Computed values

α-cristobalite SiO2(101) slab bearing 4.9 single silanols (≡Si-OH) per square nanometer of surface, band of the Si-O stretch of OH bonded to Si (the lower in wavenumber of 2 such; one mode per cell) at the reacting site after the step Mg-O-H* + Hf(NMe2)4 → Mg-O-Hf(NMe2)3* + HNMe2 (earlier: MgCp2 binds at O-H and loses Cp as CpH, then H2O replaces the grafted group's Cp with OH, releasing CpH), 1.6 nm² cell
functional: r2SCAN+rVV10
remark: the product may have lower forms
average bond length for the stretching mode: 1.629 Å
bond-parallel Cartesian force constant k∥ between the two bonded atoms: 26.2 eV/Å²